When a neutral P vacancy (site 1 of 3) in InAl5P3Sb3 (P3m1) (48-atom cell) is calculated with BEEF-vdW (remark: doubtful: the moment doesn't fit the electron count, so bands are partly filled on this k-mesh), the total spin moment m_s of the cell is 0.758 μ_B and the highest spin magnetic moment among all atomic sites is 0.060 μ_B.